crystal & system & functional & result \\
\hline
MeNH2 adsorbed on bare Co(0001) & 1.19 intact molecules per nm² & rev-vdW-DF2 & shortest adsorbate–surface N–Co distance 2.08 Å \\
CH3C(CH3)NCCHN adsorbed on CoAl(110) exposing both Al and Co atoms & - & rev-vdW-DF2 & shortest N-Co distance (adsorbate N, surface Co) 1.93 Å; shortest C-Al distance (adsorbate C, surface Al) 2.01 Å; shortest C-Co distance (adsorbate C, surface Co) 2.00 Å; shortest N-Al distance (adsorbate N, surface Al) 1.88 Å; longest carbon-carbon bond length in the adsorbate 1.50 Å; length of the longest C-N bond within the adsorbed species 1.41 Å \\